Simulation summary

## Ga6IrTeSe (P-6)
r²SCAN results
ΔE relative to the P-62c configuration: 5.259 meV/atom